compound, symmetry, system, method, remark, result, measured
GaN6Sc5, C2/m, "substitutional lead on the scandium site (site 2 of 3), 1 in every 15 substituted", hybrid DFT (HSE06), -, theoretical widest gap near the Fermi level 1.719 eV; theoretical gap between filled and empty levels 0.000 eV, -
Cs2SnTe4Zn, I-42m, "substitutional germanium on the tin site, 1 in every 4 substituted", hybrid DFT (HSE06), -, theoretical widest gap near the Fermi level 1.610 eV; theoretical gap between filled and empty levels 1.610 eV, -
chalcopyrite CdSnAs2, I-42d, "Zn substituting for Cd, 1 in 8", hybrid DFT (HSE06), -, theoretical widest gap near the Fermi level 0.228 eV; theoretical gap between filled and empty levels 0.228 eV, "undoped CdSnAs2 (chalcopyrite, I-42d): band gap 0.26 eV (298 K)"
hexagonal WO3, P6/mmm, "Hf substituting for W, 11.1% Hf", hybrid DFT (HSE06), "doubtful: the cells may be in different spin or electronic states, so their differences needn't come from the stated change", theoretical widest gap near the Fermi level 1.028 eV; net spin moment of the cell 2 μB; largest spin moment on one atom 0.356 μB, "WO3 (hexagonal, P6/mmm): optical gap 3.17 eV (nanostructure, hydrothermal nanosheet film grown with 20% ethanol, UV-Vis Tauc plot)"
ordered Cd0.75Zn0.25S0.5Se0.5, Cmm2, "neutral zinc on the cadmium site (site 1 of 2), periodic cell with 32 atoms", hybrid DFT (HSE06), -, theoretical widest gap near the Fermi level 1.890 eV; theoretical gap between filled and empty levels 1.890 eV, -
InGa5Se2S4, Cm, -, DFT (LDA), -, theoretical widest gap near the Fermi level 0.934 eV; theoretical gap between filled and empty levels 0.934 eV, -
HfTiGe2O8, P2, "Ga substituting for Ge (site 1 of 2), 1 in 8", hybrid DFT (HSE06), "doubtful: the k-mesh, or the interpolation on it, may be too coarse", theoretical widest gap near the Fermi level 4.243 eV, -
AuCdKS2, P2/c, "substitutional phosphorus on the sulfur site, 1 in every 12 substituted", hybrid DFT (HSE06), -, theoretical widest gap near the Fermi level 1.522 eV; theoretical gap between filled and empty levels 1.289 eV; net spin moment of the cell 1 μB; largest spin moment on one atom 0.339 μB, -
HfLa2O5, C2/c, "neutral vacancy on the oxygen sublattice (site 3 of 3), periodic cell with 48 atoms", hybrid DFT (HSE06), -, theoretical widest gap near the Fermi level 3.420 eV; theoretical gap between filled and empty levels 1.456 eV, -
HfO5W, C2/m, -, PBE0, -, theoretical widest gap near the Fermi level 4.043 eV; theoretical gap between filled and empty levels 4.043 eV, -
chalcopyrite copper gallium ditelluride, I-42d, "substitutional aluminum on the copper site, 1 in every 8 substituted", HLE16, -, theoretical widest gap near the Fermi level 0.690 eV; theoretical gap between filled and empty levels 0.000 eV, "undoped CuGaTe2 (chalcopyrite, I-42d): band gap 1.23 eV"
BiLa3O3, C2/m, "substitutional strontium on the lanthanum site (site 1 of 3), 1 in every 18 substituted", DFT (PBEsol), -, theoretical widest gap near the Fermi level 0.507 eV; theoretical gap between filled and empty levels 0.000 eV, -
BaBeHP, P3m1, -, r²SCAN+rVV10, -, theoretical widest gap near the Fermi level 1.749 eV; theoretical gap between filled and empty levels 1.749 eV, -
Cl2CoH6N2, Imma, -, LC-ωPBE, -, theoretical widest gap near the Fermi level 8.275 eV; theoretical gap between filled and empty levels 8.275 eV; largest spin moment on one atom 0.921 μB, -
Ag2NaPS4, I-42m, -, r²SCAN-L, -, theoretical widest gap near the Fermi level 1.847 eV; theoretical gap between filled and empty levels 1.847 eV, -
MgHgZn3Te5, R3m, "Ga substituting for Mg, 1 in 4", hybrid DFT (HSE06), -, theoretical widest gap near the Fermi level 0.812 eV; theoretical gap between filled and empty levels 0.000 eV, -